Calculated properties

With PET-MAD-S 1.6 (machine-learned potential), we obtain for Bi substituting for Ir (site 2 of 2) in RhIr3O8 (space group Cmmm) (1 in 6) a substitutional energy of 0.68 eV.